Pb2CoWO6 (C2/m) by r2SCAN+U → elastic stiffness C46 2.3 GPa
C10H18Cu3N4O16P4 (P-1) by r2SCAN+rVV10 → elastic stiffness C45 -2.7 GPa, elastic stiffness C46 2.2 GPa, elastic stiffness C56 3.6 GPa
ZnCrO4 (zinc chromate) (Cmcm) by r2SCAN → elastic stiffness C44 41.4 GPa, elastic stiffness C55 42.9 GPa, elastic stiffness C66 42.3 GPa
Pt3SrGe (Cmcm) by r2SCAN → elastic stiffness C11 138 GPa, elastic stiffness C12 136 GPa, elastic stiffness C13 116 GPa, elastic stiffness C22 204 GPa, elastic stiffness C23 103 GPa, elastic stiffness C33 183 GPa
PbC4NH5S2 (P-1) by r2SCAN → elastic stiffness C45 2.9 GPa, elastic stiffness C46 0.4 GPa, elastic stiffness C56 0.7 GPa
InRhCa2 (Cm) by r2SCAN+rVV10 → elastic stiffness C44 16.0 GPa, elastic stiffness C55 21.7 GPa, elastic stiffness C66 28.5 GPa, elastic stiffness C15 -2.2 GPa, elastic stiffness C25 8.2 GPa, elastic stiffness C35 -1.7 GPa
TiCa2O4 (Fddd) by r2SCAN → elastic stiffness C44 14.3 GPa, elastic stiffness C55 41.4 GPa, elastic stiffness C66 36.0 GPa
AgNi2La2 (Cmmm) by r2SCAN → elastic stiffness C44 17.3 GPa, elastic stiffness C55 16.8 GPa, elastic stiffness C66 16.4 GPa
BiScCa (P4/nmm) by r2SCAN+rVV10 → elastic stiffness C11 80.9 GPa, elastic stiffness C12 34.7 GPa, elastic stiffness C13 24.1 GPa, elastic stiffness C33 97.4 GPa, elastic stiffness C44 28.2 GPa, elastic stiffness C66 43.8 GPa
WSrBa2O6 (P2_1/c) by r2SCAN → elastic stiffness C11 174 GPa, elastic stiffness C12 108 GPa, elastic stiffness C13 83.2 GPa, elastic stiffness C22 166 GPa, elastic stiffness C23 53.9 GPa, elastic stiffness C33 193 GPa
PdKCsBr4 (Pmmm) by r2SCAN+rVV10 → elastic stiffness C11 19.9 GPa, elastic stiffness C12 7.1 GPa, elastic stiffness C13 10.7 GPa, elastic stiffness C22 31.4 GPa, elastic stiffness C23 5.2 GPa, elastic stiffness C33 22.6 GPa
trigonal BaSi2 (P-3m1) by r2SCAN → elastic stiffness C11 123 GPa, elastic stiffness C12 32.9 GPa, elastic stiffness C13 26.9 GPa, elastic stiffness C33 83.9 GPa, elastic stiffness C44 51.6 GPa, elastic stiffness C14 -21.2 GPa
Fe4NdB4 (P4_2/n) by r2SCAN → elastic stiffness C11 302 GPa, elastic stiffness C12 118 GPa, elastic stiffness C13 48.9 GPa, elastic stiffness C33 391 GPa, elastic stiffness C44 100 GPa, elastic stiffness C66 113 GPa
Sn12ScSr3 (P4/mmm) by r2SCAN → elastic stiffness C11 71.5 GPa, elastic stiffness C12 37.4 GPa, elastic stiffness C13 35.4 GPa, elastic stiffness C33 75.4 GPa, elastic stiffness C44 29.8 GPa, elastic stiffness C66 26.2 GPa
Ga3RhCo2 (P4/mmm) by r2SCAN → elastic stiffness C11 277 GPa, elastic stiffness C12 149 GPa, elastic stiffness C13 145 GPa, elastic stiffness C33 320 GPa, elastic stiffness C44 107 GPa, elastic stiffness C66 111 GPa
Pt5Se4 (P2_1/c) by r2SCAN → elastic stiffness C44 59.0 GPa, elastic stiffness C55 40.3 GPa, elastic stiffness C66 98.0 GPa, elastic stiffness C15 2.4 GPa, elastic stiffness C25 4.7 GPa, elastic stiffness C35 2.3 GPa
ordered Sr0.5Ca0.5Al (Amm2) by r2SCAN → elastic stiffness C11 89.4 GPa, elastic stiffness C12 17.8 GPa, elastic stiffness C13 16.0 GPa, elastic stiffness C22 37.4 GPa, elastic stiffness C23 27.9 GPa, elastic stiffness C33 50.3 GPa
PdNiLa2 (P2_1/m) by r2SCAN → elastic stiffness C44 15.3 GPa, elastic stiffness C55 14.3 GPa, elastic stiffness C66 25.0 GPa, elastic stiffness C15 -3.0 GPa, elastic stiffness C25 3.3 GPa, elastic stiffness C35 -2.7 GPa
SnOF2 (P21) by r2SCAN → elastic stiffness C11 122 GPa, elastic stiffness C12 54.3 GPa, elastic stiffness C13 68.7 GPa, elastic stiffness C22 173 GPa, elastic stiffness C23 64.2 GPa, elastic stiffness C33 156 GPa
C14H30N2O14 (P-1) by r2SCAN+rVV10 → elastic stiffness C44 5.6 GPa, elastic stiffness C55 8.9 GPa, elastic stiffness C66 4.6 GPa, elastic stiffness C14 6.4 GPa, elastic stiffness C15 1.4 GPa, elastic stiffness C16 5.4 GPa
La5CoRe3O16 (P-1) by r2SCAN+U → elastic stiffness C24 -1.3 GPa, elastic stiffness C25 6.7 GPa, elastic stiffness C26 -8.8 GPa, elastic stiffness C34 -4.4 GPa, elastic stiffness C35 2.8 GPa, elastic stiffness C36 -12.0 GPa
HgEr (Pm-3m) by r2SCAN → elastic stiffness C11 106 GPa, elastic stiffness C12 64.9 GPa, elastic stiffness C44 42.4 GPa
La6CrSn2S14 (P1) by r2SCAN → elastic stiffness C24 -0.9 GPa, elastic stiffness C25 4.3 GPa, elastic stiffness C26 -1.6 GPa, elastic stiffness C34 0.7 GPa, elastic stiffness C35 -0.9 GPa, elastic stiffness C36 0.6 GPa
SrCo2Al5 (Immm) by r2SCAN → elastic stiffness C11 121 GPa, elastic stiffness C12 39.6 GPa, elastic stiffness C13 10.6 GPa, elastic stiffness C22 162 GPa, elastic stiffness C23 50.6 GPa, elastic stiffness C33 108 GPa